## cobalt tin oxide CoSnO3 in R-3, #148
r2SCAN+U results
stiffness coefficient c15: -6.7 GPa

## Ir-Au-Zn compound Ir3AuZn4 in I4/mmm, #139
r²SCAN results
g(E_F): 0.35 per eV per atom

## C13H17NOS in P-1, #2
r2SCAN+rVV10 results
m_e* (9° from [100]): 1.6 m₀
conduction-band effective mass 13° off the ac-plane normal: 3.8 m₀

## La-Ru-Ga compound LaRuGa4 in Pmma, #51
r²SCAN results
absolute value of the nuclear quadrupole coupling constant of ruthenium: 10.2 MHz
frequency of the uppermost Ru NQR line: 2.75 MHz